Computed values

At the hybrid DFT (HSE06) level, a vacant Si site near the boundary between Si$_{4}$O$_{5}$N$_{2}$ and a Si(001) substrate (d = 0.6 Å into Si from interface 2, site coordinated by 2 O and 2 Si atoms) (remark: one site in one model; one charge is only metastable; includes a wider rearrangement of the stack; its rebonding leaves an atom further out short of a bond; this method missed its lab check) shows an ε(+2/0) − E$_{VBM}$, Si of -0.29 eV, an energy from the +2/0 defect level up to the conduction band minimum of silicon of 1.42 eV, a +2/0 trap level above the valence band edge of amorphous Si$_{4}$O$_{5}$N$_{2}$ of 1.92 eV and a conduction band minimum of amorphous Si$_{4}$O$_{5}$N$_{2}$ minus the (+2/0) charge transition level of 4.09 eV.
At the DFT (r2SCAN) level, an O vacancy near the interface of HfO2/SiO2 on Si(001) (model 2) (0.3 Å into amorphous HfO$_{2}$ from interface 3 (the second SiO$_{2}$/HfO$_{2}$ interface), site bonded to 3 Hf) (remark: one site in one model; one charge is only metastable; the glass itself may hold the carrier; the defect moves or rebonds away from this site; not converged with the cell's size; a lower structure may be missing; the same calculation in HSE06 missed its lab check) shows an ε(+2/0) − E$_{VBM}$, Si of 1.66 eV.